Calculated properties

Task: estimate the r2SCAN result for the barium aluminum fluoride BaAlF₆ (R3̄m, #166).
Answer: vibrational free energy (50 K) 46 meV/atom, vibrational free energy (100 K) 43 meV/atom, vibrational free energy (200 K) 28 meV/atom, vibrational free energy (298 K) 4 meV/atom, vibrational free energy (600 K) -111 meV/atom and vibrational free energy (1000 K) -320 meV/atom

Q: What does r2SCAN give for BaSn(OH)₆ (P2₁/c, #14)?
A: The vibrational free energy (50 K) is 167 meV/atom, the vibrational free energy (100 K) is 166 meV/atom, the vibrational free energy (200 K) is 158 meV/atom, the vibrational free energy (298 K) is 144 meV/atom, the vibrational free energy (600 K) is 75 meV/atom and the vibrational free energy (1000 K) is -62 meV/atom.

Task: estimate the r2SCAN+rVV10 result for the magnesium mercury telluride Mg₂HgTe₃ (Cc, #9).
Answer: vibrational free energy (50 K) 23 meV/atom, vibrational free energy (100 K) 15 meV/atom, vibrational free energy (200 K) -13 meV/atom, vibrational free energy (298 K) -53 meV/atom, vibrational free energy (600 K) -218 meV/atom and vibrational free energy (1000 K) -496 meV/atom

Q: What does r2SCAN give for α-GaF₃?
A: The vibrational free energy (50 K) is 59 meV/atom, the vibrational free energy (100 K) is 57 meV/atom, the vibrational free energy (200 K) is 48 meV/atom, the vibrational free energy (298 K) is 30 meV/atom, the vibrational free energy (600 K) is -61 meV/atom and the vibrational free energy (1000 K) is -239 meV/atom.

Task: estimate the r2SCAN result for BiP3O9 (P21/c).
Answer: vibrational free energy (50 K) 95 meV/atom, vibrational free energy (100 K) 93 meV/atom, vibrational free energy (200 K) 84 meV/atom, vibrational free energy (298 K) 69 meV/atom, vibrational free energy (600 K) -8 meV/atom and vibrational free energy (1000 K) -161 meV/atom

Q: What does r2SCAN give for CaAl4O7 (C2/c)?
A: The vibrational free energy (50 K) is 87 meV/atom, the vibrational free energy (100 K) is 86 meV/atom, the vibrational free energy (200 K) is 80 meV/atom, the vibrational free energy (298 K) is 68 meV/atom, the vibrational free energy (600 K) is -1 meV/atom and the vibrational free energy (1000 K) is -145 meV/atom.

Task: estimate the r2SCAN result for Suzuki-type Li₆MgBr₈ (Fm3̄m, #225).
Answer: vibrational free energy (50 K) 27 meV/atom, vibrational free energy (100 K) 22 meV/atom, vibrational free energy (200 K) -1 meV/atom, vibrational free energy (298 K) -34 meV/atom, vibrational free energy (600 K) -180 meV/atom and vibrational free energy (1000 K) -434 meV/atom

Task: estimate the r2SCAN result for tetragonal NaAlH₄.
Answer: vibrational free energy (50 K) 139 meV/atom, vibrational free energy (100 K) 138 meV/atom, vibrational free energy (200 K) 131 meV/atom, vibrational free energy (298 K) 119 meV/atom, vibrational free energy (600 K) 57 meV/atom and vibrational free energy (1000 K) -69 meV/atom

Q: What does r2SCAN give for BaMgP2O7 (P21/c)?
A: The vibrational free energy (50 K) is 89 meV/atom, the vibrational free energy (100 K) is 88 meV/atom, the vibrational free energy (200 K) is 79 meV/atom, the vibrational free energy (298 K) is 63 meV/atom, the vibrational free energy (600 K) is -15 meV/atom and the vibrational free energy (1000 K) is -170 meV/atom.

Q: What does r2SCAN+rVV10 give for La2TeS2 (P-3m1)?
A: The vibrational free energy (50 K) is 27 meV/atom, the vibrational free energy (100 K) is 22 meV/atom, the vibrational free energy (200 K) is 0.0 meV/atom, the vibrational free energy (298 K) is -34 meV/atom, the vibrational free energy (600 K) is -180 meV/atom and the vibrational free energy (1000 K) is -433 meV/atom.

Q: What does r2SCAN+rVV10 give for K₂SiS₃ (C2/m, #12)?
A: The vibrational free energy (50 K) is 39 meV/atom, the vibrational free energy (100 K) is 34 meV/atom, the vibrational free energy (200 K) is 15 meV/atom, the vibrational free energy (298 K) is -14 meV/atom, the vibrational free energy (600 K) is -145 meV/atom and the vibrational free energy (1000 K) is -376 meV/atom.

Task: estimate the r2SCAN result for the zirconium oxide ZrO₂ (Pnma, #62).
Answer: vibrational free energy (50 K) 71 meV/atom, vibrational free energy (100 K) 70 meV/atom, vibrational free energy (200 K) 63 meV/atom, vibrational free energy (298 K) 49 meV/atom, vibrational free energy (600 K) -29 meV/atom and vibrational free energy (1000 K) -187 meV/atom

Task: estimate the r2SCAN result for the gadolinium aluminum oxide GdAlO₃ (R3̄c, #167).
Answer: vibrational free energy (50 K) 72 meV/atom, vibrational free energy (100 K) 70 meV/atom, vibrational free energy (200 K) 62 meV/atom, vibrational free energy (298 K) 47 meV/atom, vibrational free energy (600 K) -34 meV/atom and vibrational free energy (1000 K) -197 meV/atom

Task: estimate the r2SCAN result for Cu₂C₂N₃H₂Br₂ (C2/c, #15).
Answer: vibrational free energy (50 K) 132 meV/atom, vibrational free energy (100 K) 129 meV/atom, vibrational free energy (200 K) 115 meV/atom, vibrational free energy (298 K) 96 meV/atom, vibrational free energy (600 K) 8 meV/atom and vibrational free energy (1000 K) -155 meV/atom

Q: What does r2SCAN+rVV10 give for UO₂(O₂)·4H₂O (C2/c, #15)?
A: The vibrational free energy (50 K) is 184 meV/atom, the vibrational free energy (100 K) is 182 meV/atom, the vibrational free energy (200 K) is 175 meV/atom, the vibrational free energy (298 K) is 163 meV/atom, the vibrational free energy (600 K) is 101 meV/atom and the vibrational free energy (1000 K) is -24 meV/atom.

Task: estimate the r2SCAN result for the copper zinc aluminum selenide CuZn₂AlSe₄ (I4̄2m, #121).
Answer: vibrational free energy (50 K) 31 meV/atom, vibrational free energy (100 K) 27 meV/atom, vibrational free energy (200 K) 6 meV/atom, vibrational free energy (298 K) -24 meV/atom, vibrational free energy (600 K) -162 meV/atom and vibrational free energy (1000 K) -403 meV/atom